DFT results

Crystal; Space group; Functional; Volume [Å³/atom]
SrPt4Si4; I422; DFT-r2SCAN; 18.1
MgAl2Se2S2; R-3m; r2SCAN+rVV10; 22.4
CaMnC; P42/nnm; DFT-r2SCAN; 17.5
Na2LiRhH4; I4/mmm; DFT-r2SCAN; 10.8